{"formula": "Sn in place of Zn at the 180° domain wall on (21-30) in wurtzite ZnO", "case": "an IDB* with a kink every 2½ cells, whose step moves those kinks, charge +2, one defect per 89 Å² of wall", "xc": "r2SCAN+rVV10", "shortest Sn bond length at the most stable site at the domain wall [Å]": 1.98, "Bader charge of Sn at its most stable site at the domain wall [e]": 2.44, "shortest Sn bond length in the preferred domain [Å]": 1.97, "Bader atomic charge of Sn in the domain where it is most stable [e]": 2.37}